Simulation summary

At the r²SCAN+rVV10//rev-vdW-DF2 level, AlH3(N(CH3)3) adsorbed on Ir(111) precovered with 2.5 Me-amd per nm² (1.61 nm² cell, Me-amd: N,N'-dimethylacetamidinate) (remark: the same calculation in rev-vdW-DF2 missed its lab check on clean surfaces; it may split as it lands; the clean surface's cell may differ in width) shows a ΔΔE_ads vs. clean surface (positive = weaker binding) of 1.09 eV. At the RPBE//rev-vdW-DF2 level, COOH(ad) on a Rh(111) slab preloaded with 1.9 acac ligands per nm² (1.57 nm² cell, acac: acetylacetonate) (remark: the same calculation in rev-vdW-DF2 missed its lab check on clean surfaces; the clean surface's cell may differ in width) shows a ΔΔE_ads vs. clean surface (positive = weaker binding) of -0.12 eV. At the rev-vdW-DF2 level, Ti(CH3)2Cp2 adsorbed on Si-terminated C54-TiSi2(111) precovered with 8.8 Cl per nm² (A = 1.82 nm²) (remark: this method missed its lab check on clean surfaces; the surface itself rearranges; the layer rearranges into a lower form than its reference; may include a further rebuilding of the surface; it binds differently on the clean surface) shows a ΔΔE_ads vs. clean surface (positive = weaker binding) of -0.11 eV. At the r²SCAN+rVV10//rev-vdW-DF2 level, MoCp2Cl2 adsorbed on Mo(110) precovered with 1.7 (Cp) per nm² (A = 1.75 nm²) (remark: the same calculation in rev-vdW-DF2 missed its lab check on clean surfaces; an adsorbed state may be short-lived; it may split as it lands) shows a ΔΔE_ads vs. clean surface (positive = weaker binding) of 0.55 eV. At the RPBE//rev-vdW-DF2 level, SiHI$_2$ on NiSi(111) with mixed Ni/Si termination and an iPr-dad precoverage of 0.6 per nm² (1.54 nm² cell, iPr-dad: 1,4-diisopropyl-1,4-diazabutadiene) (remark: the same calculation in rev-vdW-DF2 missed its lab check on clean surfaces; an adsorbed state may be short-lived; the clean surface's cell may differ in width) shows a ΔΔE_ads vs. clean surface (positive = weaker binding) of -0.05 eV. According to RPBE//rev-vdW-DF2, SiH$_3$N(CH$_3$)$_2$(ads) on NiSi$_2$(111) (Si-term., 3.5 N(CH$_3$)$_2$/nm² preadsorbed) (A = 1.15 nm²) (remark: the same calculation in rev-vdW-DF2 missed its lab check on clean surfaces; it binds differently on the clean surface) has a ΔΔE_ads vs. clean surface (positive = weaker binding) of 0.33 eV. At the RPBE//rev-vdW-DF2 level, SiH4 adsorbed on Si-terminated TaSi2(10-12) precovered with 11.8 Si per nm² (1.53 nm² cell) (remark: the same calculation in rev-vdW-DF2 missed its lab check on clean surfaces; an adsorbed state may be short-lived; the clean surface was searched harder than the layer; it binds differently on the clean surface) shows a ΔΔE_ads vs. clean surface (positive = weaker binding) of 0.41 eV. At the rev-vdW-DF2 level, C2H5 adsorbed on Ru(0001) precovered with 2.5 acac per nm² (1.59 nm² cell, acac: acetylacetonate) (remark: this method missed its lab check on clean surfaces; the clean surface's cell may differ in width) shows a ΔΔE_ads vs. clean surface (positive = weaker binding) of 0.39 eV. According to RPBE//rev-vdW-DF2, adsorbed AlI$_3$ on a NiAl(110) surface terminated by aluminum and nickel and already carrying 2.4 acetylacetonate ligands per square nanometer (1.64 nm² cell, acac: acetylacetonate) (remark: the same calculation in rev-vdW-DF2 missed its lab check on clean surfaces; it may split as it lands; the clean surface's cell may differ in width) has a ΔΔE_ads vs. clean surface (positive = weaker binding) of 1.49 eV. At the r²SCAN+rVV10//rev-vdW-DF2 level, the Al(CH$_3$)$_3$/CoAl(110) adsorption system (Al/Co-terminated, 3.3 PF$_3$/nm² preadsorbed) (A = 0.91 nm²) (remark: the same calculation in rev-vdW-DF2 missed its lab check on clean surfaces; it may split as it lands; an adsorbed state may be short-lived; the slab's lower magnetic state isn't used) shows a ΔΔE_ads vs. clean surface (positive = weaker binding) of 0.39 eV. According to r²SCAN+rVV10//rev-vdW-DF2, SiHI2 adsorbed on Si-terminated tetragonal MoSi2(112) precovered with 1.8 C6H6 per nm² (1.65 nm² cell) (remark: the same calculation in rev-vdW-DF2 missed its lab check on clean surfaces; an adsorbed state may be short-lived; the clean surface's cell may differ in width) has a ΔΔE_ads vs. clean surface (positive = weaker binding) of 0.16 eV. At the RPBE//rev-vdW-DF2 level, SiH3SiH2SiH2 adsorbed on Si-terminated IrSi(011) (axes b < a < c) precovered with 5.1 F per nm² (1.57 nm² cell) (remark: the same calculation in rev-vdW-DF2 missed its lab check on clean surfaces; an adsorbate has partly split; an adsorbed state may be short-lived) shows a ΔΔE_ads vs. clean surface (positive = weaker binding) of 0.50 eV.